First-principles data

r2SCAN meta-GGA gives MoNbH4 [P4/mmm, #123] an average volume per atom of 7.4 Å³ per atom. r2SCAN+rVV10 gives LuTe3 [Cmcm, #63] an average volume per atom of 29.1 Å³ per atom.